PW91 run on L12 InPt3 [Pm-3m, cubic], point defect Cd_In, 1 in 8 finished: DOS within ~0.4 eV of EF = 0.683 states/eV per atom
DFT (PBE) run on Ge3C [C2/m, monoclinic], point defect Sb_Ge (4-fold site), 16.7% Sb finished: DOS within ~0.4 eV of EF = 0.184 states/eV per atom
r2SCAN meta-GGA run on MoWTaS6 [Cm, monoclinic], point defect V_S[0] (site 4 of 6), 27-atom cell (remark: doubtful) finished: DOS within ~0.4 eV of EF = 0.308 states/eV per atom
BLYP run on In3La [R-3m, rhombohedral] finished: DOS within ~0.4 eV of EF = 0.518 states/eV per atom
DFT (PBE) run on AgMg [R-3m, rhombohedral] finished: DOS within ~0.4 eV of EF = 0.296 states/eV per atom, Drude plasma energy ħω_p averaged over directions = 8.424 eV, bare in-plane plasma frequency ωp,ab = 8.460 eV, ωp ∥ c = 8.351 eV, orientation-averaged ρλ product = 9.299 10⁻¹⁶ Ω m², in-plane ρ0 × λ (⊥ c) = 9.203 10⁻¹⁶ Ω m²
DFT (PBEsol) run on PtSTe [Cm], As substituting for Te (site 2 of 3), 1 in 12 finished: DOS within ~0.4 eV of EF = 0.272 states/eV per atom
DFT (PBEsol) run on Mo2W3Ta [Cm, monoclinic], point defect Zr_Ta, 25% Zr (remark: doubtful: the average over energy may be far from the value at the Fermi level itself, and can even change the other way) finished: DOS within ~0.4 eV of EF = 0.450 states/eV per atom
WC run on Co2WZr3Si3 [Amm2, orthorhombic] finished: DOS within ~0.4 eV of EF = 0.575 states/eV per atom